DFT results

Calculations on the point defect Fe_Pt (next to 8 Nb and 4 Pt) in Nb2Pt3 (C2/m) (site fraction 1/21) with DFT (r2SCAN) yield a cell parameter a of 4.868 Å, a lattice parameter b of 14.29 Å, a cell length c of 2.802 Å, an average bond length at the dopant site (12 nearest neighbors) of 2.811 Å and a per-atom volume change ΔV/V0 of -0.665 %. Calculations on Ca3Mg2Al7 (C2/m) with DFT (PBEsol) yield a cell parameter a of 9.826 Å, a lattice parameter b of 5.672 Å, a cell length c of 9.665 Å, a ρ_calc of 2.346 g/cc, an average distance from each atom to its closest neighbor of 2.894 Å and a cell angle beta (conventional cell) of 109.9 °.